Computed values

[LAK on r2SCAN geometries] a-In–Ga–Zn–O with cation ratio In:Ga:Zn = 1:3:6, O vacancy holding one H (charge 0; as H on metal; the missing O was bonded to 1 Ga and 3 Zn; nearest metals Ga at 1.8 Å, Zn at 1.9 Å, Zn at 2.2 Å, Zn at 2.7 Å and Zn at 3.3 Å) (remark: not checked against measurements; a learned potential made the glass; this form is never the stable one in HSE06): root-mean-square width of the entire electron spin resonance spectrum arising from indium, gallium and hydrogen hyperfine interactions = 103.6 mT, standard deviation of the full EPR spectrum due to In, Ga and H hyperfine splittings excluding the largest-contributing nucleus = 3.9 mT, spin PR (fraction of the ~150-atom supercell) = 0.037